PET-MAD-S 1.6 (machine-learned potential) gives the (110) surface of TaMo8 (I4/mmm) (13.3 Å film) a surface energy σ of 2.97 J/m2.

GGA-PBEsol gives a (010) slab of In3Cu (P2_1/m) (7.9 Å film) a surface energy σ of 0.75 J/m2.

BKS (force field) predicts that a (001) slab of low cristobalite (SiO2) (5.3 Å film) has a surface energy σ of 3.13 J/m2. As measured, SiO2 (phase not stated) has a mean surface energy of 0.287 J/m² (surface free energy in vacuo).

GGA-PBEsol gives the (110) surface of Ta3W5 (P4/mmm) (11.3 Å film) a surface energy σ of 3.29 J/m2.

GGA-PBEsol predicts that a (100) slab of Au4Pd2Ba (I4/mmm) (10.5 Å film) has a surface energy σ of 0.98 J/m2.

HSE predicts that a (001) slab of PdSbF6 (Fm-3m) (4.2 Å film) (remark: doubtful: it includes the strain energy of another functional's geometry) has a surface energy σ of -0.04 J/m2.

HSE predicts that a (110) slab of InRuZrSc (P4mm) (11.4 Å film) (remark: doubtful: it includes the strain energy of another functional's geometry) has a surface energy σ of 1.66 J/m2.

GGA-PBEsol predicts that a (110) slab of RhZr2Mg (P4mm) (4.6 Å film) has a surface energy σ of 1.57 J/m2.

PET-OMat-S (machine-learned potential) gives a (11-20) slab of Ga4NP3 (P3m1) (7.4 Å film) a surface energy σ of 0.41 J/m2.

PET-MAD-S 1.6 (machine-learned potential) predicts that a (11-20) slab of Pd2AsTe (P-6m2) (9.9 Å film) has a surface energy σ of 0.59 J/m2.

HISS gives a (110) slab of AlCuRhSc (F-43m) (13.1 Å film) (remark: doubtful: it includes the strain energy of another functional's geometry) a surface energy σ of 1.50 J/m2.

optB88-vdW gives a (11-20) slab of ZrKTe2 (R3m) (6.1 Å film) (remark: doubtful: it includes the strain energy of another functional's geometry) a surface energy σ of 0.43 J/m2.

MACE-MPA-0 (machine-learned potential) gives a (110) slab of CoMnO4 (Imma) (6.0 Å film) a surface energy σ of 0.86 J/m2.

PET-MAD-S 1.6 (machine-learned potential) gives the (110) surface of SnPtGe (F-43m) (8.8 Å film) a surface energy σ of 0.79 J/m2.

MS-PBEl predicts that a (100) slab of ordered In0.75Ga0.25P (I-42m) (14.4 Å film) (remark: doubtful: it includes the strain energy of another functional's geometry) has a surface energy σ of 0.91 J/m2.

r²SCAN predicts that a (110) slab of FeRbCs2F6 (Fm-3m) (9.7 Å film) has a surface energy σ of 0.36 J/m2.

GGA-PBEsol predicts that a (0001) slab of Pt6ScMg8 (R-3) (10.8 Å film) has a surface energy σ of 0.98 J/m2.

vdW-DF-cx predicts that a (110) slab of Al3CuAg3 (I4mm) (4.2 Å film) (remark: doubtful: it includes the strain energy of another functional's geometry) has a surface energy σ of 1.30 J/m2.

PET-OMat-S (machine-learned potential) gives a (100) slab of FeNbGe (Pnma) (12.5 Å film) a surface energy σ of 2.33 J/m2.

TM predicts that the (100) surface of PdGeBi (C2/m) (17.5 Å film) (remark: doubtful: it includes the strain energy of another functional's geometry) has a surface energy σ of 0.64 J/m2.

HSE gives a (010) slab of ordered Hf0.5Ti0.5WO4 (Imm2) (10.2 Å film) (remark: doubtful: it includes the strain energy of another functional's geometry) a surface energy σ of 0.97 J/m2.

PET-OMat-S+D3(BJ) (machine-learned potential) predicts that the (001) surface of Sr3Si2As4 (C2/c) (12.4 Å film) has a surface energy σ of 0.59 J/m2.

MS0 predicts that the (11-20) surface of SrCrF6 (R-3m) (7.1 Å film) (remark: doubtful: it includes the strain energy of another functional's geometry) has a surface energy σ of 0.02 J/m2.

HSE gives the (11-20) surface of Sn2Ge3Se2Te3 (R3m) (8.3 Å film) a surface energy σ of 0.18 J/m2.

HSE gives a (010) slab of SnRhTe (P2_1/c) (9.9 Å film) (remark: doubtful: it includes the strain energy of another functional's geometry) a surface energy σ of 1.13 J/m2.

HSE predicts that a (100) slab of B2NP (Pmn2_1) (4.3 Å film) has a surface energy σ of 0.80 J/m2.

HSE gives a (110) slab of Pt4CoFe5 (Pmmm) (8.6 Å film) (remark: doubtful: it includes the strain energy of another functional's geometry) a surface energy σ of 1.77 J/m2.

r2SCAN+SOC predicts that a (001) slab of TaAsTe (Immm) (6.4 Å film) (remark: doubtful: it includes the strain energy of another functional's geometry) has a surface energy σ of 1.07 J/m2.

GGA-PBEsol predicts that a (10-10) slab of Ga3RuSr2 (P6_3/mmc) (9.9 Å film) has a surface energy σ of 0.76 J/m2.

r2SCAN+SOC gives a (100) slab of CuIr8 (I4/mmm) (4.0 Å film) (remark: doubtful: it includes the strain energy of another functional's geometry) a surface energy σ of 2.97 J/m2.

vdW-DF3-opt1 gives a (110) slab of Zn3Cu2Ni (P4/mmm) (7.6 Å film) (remark: doubtful: it includes the strain energy of another functional's geometry) a surface energy σ of 1.65 J/m2.

r²SCAN gives a (110) slab of AlWTi2 (P4/mmm) (9.1 Å film) a surface energy σ of 2.41 J/m2.